- MgIn2Ga2 in P4/mbm: DFT (r2SCAN) DOS at the Fermi level 0.42 per eV per atom
- BaAl2Ge2 in I4/mmm: DFT (r2SCAN) DOS at the Fermi level 0.24 per eV per atom